Calculations on Mn3Fe3Ga2 (space group Pmmm, No. 47) with r2SCAN yield a mean energy of a set of vacancies of 1.59 eV.

With r2SCAN, we obtain for LaMg4Al2 (space group P4_2/mnm, No. 136) a mean energy of a set of vacancies of 1.11 eV.

With r2SCAN, we obtain for Fe3Ir (space group Fm-3m, No. 225) a mean energy of a set of vacancies of 1.85 eV.

Calculations on FeCo5 (space group Cmmm) with r2SCAN yield a mean energy of a set of vacancies of 1.86 eV.